r²SCAN predicts that a lanthanum-for-calcium substitution adjacent to the hydrogen interstitial (La(Ca)–H(i)) in fluorite CaF2 (defect charge 0, tetragonal C4v symmetry) has a H–La bond length at the defect of 2.297 Å and a net μ_spin of 0 Bohr magnetons.